{"compound": "A-type La2O3", "system": "H-Zr pair (H_{i}–Zr_{La}), charge +1, spin 1/2, about C1 symmetry, nucleus: La with 7 O at 2.33 to 2.94 Å and 1 H at 2.71 Å, 2.71 Å from the atom with the most spin", "method": "DD-PBE0 on HSE06 geometries", "remark": "hardly checked against measurements for such a metal; this charge is never the stable one; the isotropic part lacks core polarization", "¹³⁹La isotropic hyperfine coupling constant [MHz]": 43.9, "anisotropic ¹³⁹La hyperfine coupling constant b (A∥ = a + 2b) [MHz]": 7.12}